Crystal  Space group  Case  Theory  Remark  Result  observed
InGaSSe  #187  Cl_Se, 1 in 8  LDA  -  calculated widest gap near the Fermi level 0.299 eV; calculated gap between filled and empty levels 0.000 eV  -
CoNiSi4  R-3m  (11-20) surface, 3.8 Å film  SevenNet-0 (machine-learned potential)  -  surface energy 1.07 J/m²  -
rutile titanium(IV) oxide(110) surface  -  9.7 Å film  r2SCAN  -  surface energy 0.96 J/m²  TiO2 (rutile, P42/mnm): mean surface energy 2.2 J/m² (anhydrous surface)
Hf2ZrCN2  #44  V_Hf^{×} (site 2 of 2), under -1% of biaxial strain in the (001) plane (on the ordered crystal's own axes), 30-atom cell, from the pure elements  PET-MAD-S 1.6 (machine-learned potential)  -  formation energy 3.75 eV  -
ZrTa4C5  #166  Na_Zr, 1 in 4  SevenNet-l3i5 (machine-learned potential)  -  substitution energy 4.59 eV  -
TiNbRu2(110) surface  #225  6.6 Å film  optB88-vdW  -  work function 4.35 eV  -
Ru7Rh3  P3m1  Fe substituting for Rh (site 2 of 3), 11.1% Fe  PBEsol  -  density of states within about 0.4 eV of the Fermi level 0.942 states/eV per atom; spin polarisation near the Fermi level 2.36 %; net spin moment of the cell 1.517 μB; largest spin moment on one atom 2.271 μB  -
Ti2HfSnS8  #21  -  PBE0  doubtful: it includes the strain energy of another functional's geometry  energy of mixing from TiSnS4 and TiHfS4 in the I-4m2 structure 2.731 meV/atom  -
wurtzite zinc monosulfide(11-20) surface  #186  7.6 Å film  PBE+D4  -  ionization potential 6.18 eV  ZnS (phase not stated): ionisation energy 7.6 eV
NbAlN2  P-3m1  (11-20) surface, 5.8 Å film  r2SCAN  -  ionization potential 3.53 eV  -
NiCu2(110) surface  #12  7.4 Å film  PBE  doubtful  density of states within about 0.2 eV of the Fermi level 0.759 states/eV per atom  -
NaCl-type potassium iodide  -  -  LDA  -  formation energy -1.83 eV per atom  formation enthalpy -327.9 kJ/mol (298 K)